Calculated properties

- one V atom on free-standing monolayer graphene with a V2 defect singly H-terminated at all 4 rim sites, at its landing site: r2SCAN+rVV10 (remark: this method missed its lab check) distance of the atom from the monolayer mid-plane 0.71 angstrom
- single Na atom on free-standing monolayer 1H-WSe2 with a V_WSe6 vacancy complex (one W and its six Se neighbours missing), at its landing site: r2SCAN+rVV10 (remark: this method missed its lab check) distance of the atom from the monolayer mid-plane 1.53 angstrom
- Ca adatom on suspended graphene containing a divacancy (DV), at its landing site: r2SCAN+rVV10 (remark: this method missed its lab check) distance of the atom from the monolayer mid-plane 1.71 angstrom
- one Mn atom on free-standing pristine graphene, at 4% biaxial tension, at the transition state for passing through: r2SCAN+rVV10 distance of the atom from the monolayer mid-plane 0.00 angstrom, Bader charge on the Mn atom 1.13 e, local magnetic moment on the Mn atom from Hirshfeld partitioning 2.54 Bohr magnetons, net spin magnetization 3 Bohr magnetons, minimum Mn–C distance 1.86 angstrom, E_def of the sheet 10.00 eV